Calculated properties

Formula; System; Theory; Highest occupied level of the slab (after the step, with any gaseous product gone, relative to vacuum) [eV]; Lowest unoccupied level of the slab (after the step, with any gaseous product gone, relative to vacuum) [eV]; Change in the cell's outward dipole (after the step, with any gaseous product gone, from the surface before the step) [e Å]
OH-terminated α-cristobalite SiO2(101) with 4.9 OH nm⁻² as single silanols; "reaction O-AlCl2* + H2 → O-AlHCl* + HCl (co-reactant's ligand exchange; following O-H* + AlCl3 → O-AlCl2* + HCl; the grafted Al is bonded to one O and one OH of the surface), 1.63 nm² surface cell"; r2SCAN+rVV10; -7.91; -1.80; 0.12